At the r²SCAN+rVV10 level, Zr4NiPtGe2Si2 [Cm, No. 8] shows a density of states within about 0.4 eV of the Fermi energy of 0.459 states/eV per atom and an energy of mixing ΔE_mix (reference states: Zr2NiGeSi and Zr2PtGeSi, both in space group C2/m) of 5.732 meV atom⁻¹.

At the BEEF-vdW level, Ag6SnSb [P4/mmm, No. 123] shows a density of states within about 0.4 eV of the Fermi energy of 0.276 states/eV per atom.